Computed values

r2SCAN predicts that CoIrAl2 (space group Fm-3m, #225) has a mean Bader charge (Co) of -0.81 e, a mean Bader charge (Ir) of -3.54 e and a mean Bader charge (Al) of 2.18 e.
r2SCAN+rVV10 predicts that Rb3SeF (space group Pm-3m, #221) has a mean Bader charge (Rb) of 0.81 e, a mean Bader charge (Se) of -1.54 e and a mean Bader charge (F) of -0.88 e.
r2SCAN+rVV10 gives BaMgP (space group P4/nmm, #129) a mean Bader charge (Ba) of 0.89 e, a mean Bader charge (Mg) of 1.59 e and a mean Bader charge (P) of -2.40 e.
r2SCAN+rVV10 predicts that Zr2Te3 (space group C2/m, #12) has a mean Bader charge (Zr) of 1.55 e and a mean Bader charge (Te) of -1.04 e.
r2SCAN predicts that Cs3TbF6 (space group Fm-3m, #225) has a mean Bader charge (Cs) of 0.92 e, a mean Bader charge (Tb) of 2.33 e and a mean Bader charge (F) of -0.85 e.
r2SCAN predicts that TaW (space group Cm, #8) has a mean Bader charge (Ta) of 0.53 e and a mean Bader charge (W) of -0.53 e.
r2SCAN gives Zr3PdPt2Zn3 (space group P-62m, #189) a mean Bader charge (Zr) of 1.73 e, a mean Bader charge (Pd) of -1.14 e, a mean Bader charge (Pt) of -1.95 e and a mean Bader charge (Zn) of -0.05 e.
r2SCAN+rVV10 predicts that Ba6In2NF (space group Fm-3m) has a mean Bader charge (Ba) of 1.11 e, a mean Bader charge (In) of -1.94 e, a mean Bader charge (N) of -1.86 e and a mean Bader charge (F) of -0.91 e.
r2SCAN gives Sc2PdZn6 (space group C2/m) a mean Bader charge (Sc) of 1.56 e, a mean Bader charge (Pd) of -1.20 e and a mean Bader charge (Zn) of -0.32 e.
r2SCAN gives Ce6CO5 (space group C2/m, #12) a mean Bader charge (Ce) of 1.54 e, a mean Bader charge (C) of -2.02 e and a mean Bader charge (O) of -1.44 e.
r2SCAN gives SrPd8Ga4 (space group I4/mmm) a mean Bader charge (Sr) of 1.39 e, a mean Bader charge (Pd) of -0.40 e and a mean Bader charge (Ga) of 0.46 e.
r2SCAN+rVV10 gives Li3Y3PuSe8 (space group R-3m) a mean Bader charge (Li) of 0.91 e, a mean Bader charge (Y) of 1.96 e, a mean Bader charge (Pu) of 1.81 e and a mean Bader charge (Se) of -1.30 e.